gas-phase dissociative electron attachment e⁻ + CHF2CH2 → CH2=CF2 + H⁻, parent molecule: 2,2-difluoroethyl radical by B2GP-PLYP-D3(BJ)//ωB97X-D3(BJ) (remark: not checked against measurements) => thermochemical threshold energy at 0 K 1.00 eV
formation of the PH3⁺/InH2⁻ ion pair in electron collisions with free InH2(PH3) molecules by PBE0-D3(BJ)//ωB97X-D3(BJ) (remark: not checked against measurements) => thermochemical threshold energy at 0 K 8.79 eV
gas-phase ion-pair formation e⁻ + Al(SiMe3)Cl2 → AlCl2⁻ + SiMe3⁺ + e⁻ by ωB97M-V//ωB97X-D3(BJ) (remark: not checked against measurements) => thermochemical threshold energy at 0 K 6.80 eV
gas-phase dissociative electron attachment e⁻ + ZnHEt → ZnEt + H⁻ by CCSD(T)//ωB97X-D3(BJ) (remark: not checked against measurements) => thermochemical threshold energy at 0 K 2.62 eV
gas-phase ion-pair formation e⁻ + Sc(SiMe3)Cl2 → ScCl2⁻ + SiMe3⁺ + e⁻ by PBE0-D3(BJ)//ωB97X-D3(BJ) (remark: not checked against measurements) => thermochemical threshold energy at 0 K 7.04 eV
OH⁻ + Zr(OH)3 fragmentation channel in DEA to gaseous Zr(OH)4 by CCSD(T)//ωB97X-D3(BJ) (remark: not checked against measurements) => thermochemical threshold energy at 0 K 3.64 eV
electron-induced loss of a singly charged chlorine cation from gas-phase GeHFCl2 leaving neutral GeHFCl and 2 free electrons by ωB97M-V//ωB97X-D3(BJ) (remark: not checked against measurements) => thermochemical threshold energy at 0 K 17.01 eV
gas-phase dissociative electron attachment e⁻ + GeMe2(NH2) → GeMe(NH2)⁻ + CH3 by PBE0-D3(BJ)//ωB97X-D3(BJ) (remark: not checked against measurements) => thermochemical threshold energy at 0 K 1.53 eV
gas-phase dissociative ionization e⁻ + GaMe2(NCO) → GaMe2⁺ + NCO + 2 e⁻ by ωB97M-V//ωB97X-D3(BJ) (remark: not checked against measurements) => thermochemical threshold energy at 0 K 10.55 eV
gas-phase dissociative ionization e⁻ + InMe(Me-amd) → InMe⁺ + Me-amd + 2 e⁻, Me-amd: N,N'-dimethylacetamidinato by r2SCAN-D4//ωB97X-D3(BJ) (remark: not checked against measurements) => thermochemical threshold energy at 0 K 9.23 eV
electron-induced loss of a singly charged hydrogen cation from gas-phase TeHBr leaving neutral TeBr and 2 free electrons by r2SCAN-D4//ωB97X-D3(BJ) (remark: not checked against measurements) => thermochemical threshold energy at 0 K 16.09 eV
the gas-phase dissociative ionization e⁻ + GeMe3(OSiH3) → GeMe2(OSiH3)⁺ + CH3 + 2 e⁻ by r2SCAN-D4//ωB97X-D3(BJ) (remark: not checked against measurements) => thermochemical threshold energy at 0 K 9.74 eV
gas-phase dissociative electron attachment e⁻ + AsH(tBu) → As(tBu) + H⁻ by CCSD(T)//ωB97X-D3(BJ) (remark: not checked against measurements) => thermochemical threshold energy at 0 K 2.17 eV
the gas-phase dissociative ionization e⁻ + InH2(SMe) → InH2⁺ + SMe + 2 e⁻ by r2SCAN-D4//ωB97X-D3(BJ) (remark: not checked against measurements) => thermochemical threshold energy at 0 K 9.79 eV
reaction FeCl(CO)2(g) + e⁻ → Fe(CO)2⁺(g) + Cl(g) + 2e⁻ by ωB97M-V//ωB97X-D3(BJ) (remark: not checked against measurements; a ground state's spin is unsure) => thermochemical threshold energy at 0 K 10.56 eV
gas-phase dissociative electron attachment e⁻ + GaMe3(C2H4) → GaMe2(C2H4)⁻ + CH3 by PBE0-D3(BJ)//ωB97X-D3(BJ) (remark: not checked against measurements) => thermochemical threshold energy at 0 K 1.59 eV
gas-phase dissociative ionization e⁻ + Mg(OH)(OMe) → Mg(OH) + OCH3⁺ (rearranged) + 2 e⁻ by r2SCAN-D4//ωB97X-D3(BJ) (remark: not checked against measurements) => thermochemical threshold energy at 0 K 11.21 eV
gas-phase dissociative electron attachment e⁻ + HfMeF → HfF + CH3⁻ by PBE0-D3(BJ)//ωB97X-D3(BJ) (remark: not checked against measurements; the spin-orbit correction may lower a closed shell slightly too much) => thermochemical threshold energy at 0 K 2.96 eV
dissociative electron attachment to gas-phase HfOCl2 yielding HfOCl⁻ + Cl by r2SCAN-D4//ωB97X-D3(BJ) (remark: not checked against measurements) => thermochemical threshold energy at 0 K 3.33 eV
dissociative electron attachment to gas-phase SbOCl yielding SbO⁻ + Cl by CCSD(T)//ωB97X-D3(BJ) (remark: not checked against measurements) => thermochemical threshold energy at 0 K 1.91 eV
gas-phase dissociative ionization e⁻ + MgCl(NEt2) → MgCl⁺ + NEt2 + 2 e⁻ by PBE0-D3(BJ)//ωB97X-D3(BJ) (remark: not checked against measurements) => thermochemical threshold energy at 0 K 10.65 eV
the gas-phase ion-pair formation e⁻ + ZrF(NMe2) → ZrF⁺ + NMe2⁻ + e⁻ by PBE0-D3(BJ)//ωB97X-D3(BJ) (remark: not checked against measurements; a ground state's spin is unsure) => thermochemical threshold energy at 0 K 10.14 eV
gas-phase dissociative electron attachment e⁻ + Cu(CNMe) → Cu⁻ + CNMe, CNMe: methyl isocyanide by ωB97M-V//ωB97X-D3(BJ) (remark: not checked against measurements) => thermochemical threshold energy at 0 K -0.44 eV
gas-phase dissociative electron attachment e⁻ + B(iPr)Cl2 → BCl2 + iPr⁻ by B2GP-PLYP-D3(BJ)//ωB97X-D3(BJ) (remark: not checked against measurements) => thermochemical threshold energy at 0 K 4.50 eV
gas-phase dissociative ionization e⁻ + BCl3(SMe2) → BCl2(SMe2) + Cl⁺ + 2 e⁻ by B2GP-PLYP-D3(BJ)//ωB97X-D3(BJ) (remark: not checked against measurements) => thermochemical threshold energy at 0 K 17.59 eV
gas-phase dissociative ionization e⁻ + HfCp2H2 → HfCpH2 + Cp⁺ + 2 e⁻ by ωB97M-V//ωB97X-D3(BJ) (remark: not checked against measurements) => thermochemical threshold energy at 0 K 13.23 eV
gas-phase dissociative electron attachment e⁻ + C6H5I → C6H4I⁻ (SMILES Ic1[c]cccc1) + H, parent molecule: iodobenzene by r2SCAN-D4//ωB97X-D3(BJ) (remark: not checked against measurements) => thermochemical threshold energy at 0 K 2.89 eV
gas-phase ion-pair formation e⁻ + SnCl3(StBu) → SnCl3⁻ + StBu⁺ (rearranged) + e⁻ by r2SCAN-D4//ωB97X-D3(BJ) (remark: not checked against measurements) => thermochemical threshold energy at 0 K 4.95 eV
gas-phase dissociative ionization e⁻ + SiMe3(NCO) → SiMe3 + NCO⁺ + 2 e⁻ by r2SCAN-D4//ωB97X-D3(BJ) (remark: not checked against measurements) => thermochemical threshold energy at 0 K 16.88 eV
Cl⁻ production by DEA to gas-phase TiF2Cl with TiF2 as the neutral fragment by PBE0-D3(BJ)//ωB97X-D3(BJ) (remark: not checked against measurements) => thermochemical threshold energy at 0 K 1.23 eV
reaction CH2FO(g) + e⁻ → HCOF⁺(g) + H(g) + 2e⁻, parent molecule: fluoromethoxy radical by CCSD(T)//ωB97X-D3(BJ) (remark: not checked against measurements) => thermochemical threshold energy at 0 K 12.68 eV
Sn⁺ + SH + 2e⁻ product channel in the electron ionization of gas-phase Sn(SH) by ωB97M-V//ωB97X-D3(BJ) (remark: not checked against measurements) => thermochemical threshold energy at 0 K 10.01 eV